r2SCAN+rVV10 gives 1L-MgAl2Se4/1L-tin diselenide (remark: unreliable, as it has next to no gap) an E_bind of 11.8 meV/Å², an interlayer spacing of 3.67 Å and a dipole-induced potential step at the interface of -0.256 eV.
r2SCAN+rVV10 with HSE06 band edges gives Pm-3m PbTiO3(110) on Fd-3m Ag2MoO4(110) a valence band offset Ev(PbTiO3) − Ev(Ag2MoO4) of 0.268 eV and a conduction band offset Ec(PbTiO3) − Ec(Ag2MoO4) of -0.520 eV.
r2SCAN+rVV10 with HSE06 band edges gives PbI2 on SnS a conduction band offset Ec(PbI2) − Ec(SnS) of -1.30 eV.
r2SCAN+rVV10 gives emplectite BiCuS2 (001) on trigonal CaCd2P2 (0001) an ideal work of separation of 0.651 J/m², a minimum distance across the interface d_min of 2.30 Å and an interfacial dipole shift of 0.629 eV.
r2SCAN+rVV10 with HSE06 band edges gives cubic carbon (100)/2H-AgAlO2 (11-20) a valence band offset Ev(C) − Ev(AgAlO2) of 0.908 eV and a conduction band offset Ec(C) − Ec(AgAlO2) of 3.34 eV.
r2SCAN+rVV10 with HSE06 band edges predicts that 1L-calcium iodide/1L-WSSe (remark: this method failed a lab check: barrier for holes) has a valence band offset Ev(WSSe) − Ev(CaI2) of 1.87 eV.
r2SCAN+rVV10 gives hexagonal magnesium (10-11) on trigonal Sm2O2Se (01-11) (remark: this method failed a lab check: work of separation) an ideal work of separation of 0.686 J/m².
r2SCAN+rVV10 with HSE06 band edges predicts that the trigonal Sb2Te (0001)/orthorhombic calcium manganite (010) interface (remark: this method failed a lab check: a barrier's change between two metals on one substrate) has an n-type SBH of -0.201 eV and a p-type SBH of 2.11 eV.
r2SCAN+rVV10 with HSE06 band edges predicts that rhombohedral BiAlO3 (11-20)/cubic CsHgF3 (110) has a valence band offset Ev(BiAlO3) − Ev(CsHgF3) of 0.932 eV and a conduction band offset Ec(BiAlO3) − Ec(CsHgF3) of 2.28 eV.
r2SCAN+rVV10 predicts that C2/m CuAl(11-2) on R-3m RbYS2(10-14) (remark: this method failed a lab check: work of separation) has an ideal work of separation of 0.879 J/m².
r2SCAN+rVV10 gives P42/nmc ZrO2(101) on P63/mmc K3Sb(10-10) an ideal work of separation of 0.562 J/m², a minimum distance across the interface d_min of 2.62 Å and an interfacial dipole shift of 1.86 eV.
r2SCAN+rVV10 gives tetragonal Ba4As2O (001) on orthorhombic dicalcium silicate (100) an ideal work of separation of 1.06 J/m², a minimum distance across the interface d_min of 2.63 Å and an interfacial dipole shift of 1.90 eV.